When ordered CuAl0.25Ga0.75Te2 in P1 is calculated with PET-OMAD-S+D3(BJ) (machine-learned potential) (remark: without LO-TO splitting), the highest phonon wavenumber at q = 0 (without LO–TO splitting) is 338 cm⁻¹.